Calculated properties

Task: estimate the HSE06-D3(BJ)//r2SCAN+rVV10 result for the reaction GeH3C4H9(g) → GeH2C4H9* + H* (dissociative adsorption) at the two atoms of one dimer (bare Si and bare Si) on otherwise H-passivated Si(001)-(2 × 1) surface (2.36 nm² cell) (remark: r2SCAN+rVV10 missed its lab check on barriers).
Answer: activation barrier (from the adsorbed state) 0.23 eV, transition-state energy (relative to the separated reactants) -0.55 eV, reverse barrier 2.28 eV and overall barrier (largest rise from any state to a later one) 0.23 eV

Task: estimate the RPBE//r2SCAN+rVV10 result for the etch step (*O)2Si(OH)2 + H2O(g) → (*O)Si(OH)3 + *OH (H2O breaking the Si-O back bond) on a-SiO2, surface OH number density = 4.1 per nm² (at a site where one Si atom starts bonded to O at 1.60, O at 1.63, O at 1.64, O at 1.64 Å, 1.45 nm² cell) (remark: r2SCAN+rVV10 missed its lab check on barriers; a higher saddle may lie on the way; one patch of a glass that a learned potential made; one site of one small amorphous model; the surface is metastable, as it has a lower form).
Answer: activation barrier (from the adsorbed state) 1.28 eV and transition-state energy (relative to the separated reactants) 1.16 eV